First-principles data

Formula; Case; Method; Remark; TS energy relative to separated reactants [eV]; E_a from the adsorbed state [eV]; Reaction energy from the separated reactants to the adsorbed products [eV]; Reaction energy from the separated reactants to the separated products [eV]
methylated a-SiO2 representing SiOCH, with surface densities of 2.8 nm⁻² for Si-CH3 and 1.4 nm⁻² for OH; "reaction [C4H12NSi]* + Ru(acac)2(CO)2 → [C4H12NSi]Ru(acac)2(CO)* + CO (Ru(acac)2(CO)2 = bis(acetylacetonato)dicarbonylruthenium) at a full inhibitor layer of bis(dimethylamino)dimethylsilane (bound by SiMe2(NMe2)2 + H* → SiC4H12N* + C2H7N; 0.7 per nm²), A = 1.45 nm² per cell"; HSE06-D3(BJ)//r2SCAN+rVV10; "not checked against measurements; one patch of a glass that a learned potential made; the slab may have a lower form"; 1.45; 2.35; 0.21; 0.36